{"compound": "Pt2NiAg", "space_group": "R-3m", "system": "(11-20) surface, 6.8 Å film", "method": "HSE", "work function [eV]": 4.50}
{"compound": "MgGa12 intermetallic", "space_group": "Im-3", "system": "(0 0 1) facet, film 7.7 angstroms in thickness", "method": "mTASK", "work function [eV]": 3.71}
{"compound": "NbSn2S6 (niobium tin sulfide)", "system": "two-dimensional structure", "method": "GGA-PBEsol", "work function [eV]": 6.09}
{"compound": "Sc3Hf2NbN6 (scandium hafnium niobium nitride)", "space_group": "C2/m", "system": "(0 1 0) facet, film 14.1 angstroms in thickness", "method": "DFT-LDA", "work function [eV]": 2.57}
{"compound": "Cu8Si", "space_group": "I4/mmm", "system": "(100) surface, 15.0 Å film", "method": "r²SCAN", "work function [eV]": 4.30}
{"compound": "(1 0 0)-oriented Hf3C2O surface", "space_group": "C2/m", "system": "film 9.7 angstroms in thickness", "method": "r²SCAN", "work function [eV]": 2.85}
{"compound": "Ag2Al", "space_group": "C2/c", "system": "(001) surface, 6.9 Å film", "method": "r²SCAN", "work function [eV]": 4.66}
{"compound": "Y4SnTe4 (yttrium tin telluride)", "space_group": "C2/m", "system": "(0 1 0) facet, film 6.4 angstroms in thickness", "method": "SCAN+rVV10", "work function [eV]": 3.95}
{"compound": "NiAu2In intermetallic", "space_group": "I4/mmm", "system": "(1 0 0) facet, film 8.1 angstroms in thickness", "method": "HISS", "work function [eV]": 4.67}
{"compound": "IrGa2O6 (iridium gallium oxide)", "system": "slab model of the (010) surface, roughly 10 angstroms thick, using the ordered phase's crystallographic axes", "method": "GGA-PBEsol", "work function [eV]": 6.65}
{"compound": "MgLaPt intermetallic", "space_group": "P4/nmm", "system": "(1 0 0) facet, film 6.3 angstroms in thickness", "method": "TM", "work function [eV]": 3.29}
{"compound": "SrCaInN (strontium calcium indium nitride)", "space_group": "Cmcm", "system": "(1 1 0) facet, film 10.6 angstroms in thickness", "method": "BLYP", "work function [eV]": 2.37}
{"compound": "CaPtAl intermetallic", "system": "slab model of the (10-10) surface, film thickness ~12 Å, plane indexed on the ordered lattice, Mg replacing the outermost Ca atoms", "method": "GGA-PBEsol", "work function [eV]": 3.77}
{"compound": "AuO (gold oxide)", "space_group": "I41/a", "system": "(1 1 0) facet, film 12.0 angstroms in thickness", "method": "GGA-PBEsol", "work function [eV]": 6.07}
{"compound": "tantalum diarsenide (TaAs2)", "system": "slab model of the (101) surface, ~10 Å thick", "method": "r²SCAN", "work function [eV]": 4.91}
{"compound": "MoNi4", "space_group": "I4/m", "system": "(100) surface, 5.7 Å film", "method": "DFT-LDA", "work function [eV]": 5.04}